Within DFT (LDA), neutral antisite Li on the In sublattice in LiIn (space group #221) (Li-rich case, periodic cell with 32 atoms) (remark: doubtful: it includes the strain energy of another functional's geometry) is found to have a defect formation energy of -0.5 eV.

Within DFT (LDA), a neutral vacant Hf site (next to 2 Hf, 10 Si and 2 Ta) in Hf3TaSi8 (space group #21) (supercell size: 24 atoms, reference: pure elements) (remark: doubtful: it includes the strain energy of another functional's geometry) is found to have a defect formation energy of 4.4 eV.

Within DFT-PBEsol, a neutral Sc vacancy (site 2 of 2) in Sc2GaAlN4 (space group I-4) (32-atom cell, from the pure elements) is found to have a defect formation energy of 9.2 eV.

Neutral interstitial Pb in PbBr2 (space group #156) (Br-rich case, periodic cell with 36 atoms) was studied in DFT (LDA) (remark: doubtful: it includes the strain energy of another functional's geometry), where its defect formation energy equals 4.8 eV.

Within DFT-PBEsol, a neutral vacant S site in MgSc2S4 thiospinel (supercell size: 28 atoms, reference: pure elements) is found to have a defect formation energy of 4.1 eV.

A neutral vacant Si site (site 1 of 2) in ordered Si0.5Sn0.25Ge0.25O2 (space group #35) (supercell size: 24 atoms, reference: pure elements) was studied in DFT-PBEsol (remark: doubtful), where its defect formation energy equals 13.9 eV.

Within PET-OMat-S (machine-learned potential), a neutral vacant P site (next to 4 In) in AlIn5P2As3Sb (space group #1) (supercell size: 36 atoms, reference: pure elements) is found to have a defect formation energy of 2.1 eV.

Within DFT-PBE, neutral antisite S on the Se sublattice in LuNaSSe (space group #109) (supercell size: 32 atoms, reference: pure elements) is found to have a defect formation energy of -0.4 eV.

Within DFT-PBE, a neutral vacant Al site in MnAl2O4 spinel (space group #227) (supercell size: 56 atoms, reference: pure elements) is found to have a defect formation energy of 6.4 eV.

A neutral Sn-on-Si antisite in Mg2SnSiN4 (space group I-4) (40-atom cell, from the pure elements) was studied in PBE+D3(BJ) (remark: doubtful: it includes the strain energy of another functional's geometry), where its defect formation energy equals 3.7 eV.

A neutral vacant P site in a sheet of MoPBr (supercell size: 36 atoms, reference: pure elements) was studied in DFT-PBE, where its defect formation energy equals 1.9 eV.

Neutral antisite S on the Bi sublattice in TlBiS2 (space group #166) (supercell size: 28 atoms, reference: pure elements) was studied in DFT (LDA) (remark: doubtful), where its defect formation energy equals 2.3 eV.

A neutral vacant W site (next to 2 Se and 4 Te) in WSeTe (space group #8) (supercell size: 24 atoms, reference: pure elements) was studied in PET-OMAD-S (machine-learned potential) (remark: doubtful: it includes the strain energy of another functional's geometry), where its defect formation energy equals 2.6 eV.

A neutral vacant C site (site 3 of 3) in Ta4C3 (space group #160) (C-rich case, periodic cell with 28 atoms) was studied in PET-MAD-S 1.6 (machine-learned potential), where its defect formation energy equals 0.7 eV.

A neutral vacant Ti site (5-fold site) in ordered Ba0.5Ca0.5TiO3 (space group #99) (supercell size: 30 atoms, reference: pure elements) was studied in DFT-PBE, where its defect formation energy equals 13.7 eV.

Within vdW-DF-cx, a neutral vacant C site in V2AlC MAX phase (supercell size: 32 atoms, reference: pure elements) (remark: doubtful: it includes the strain energy of another functional's geometry) is found to have a defect formation energy of 2.7 eV.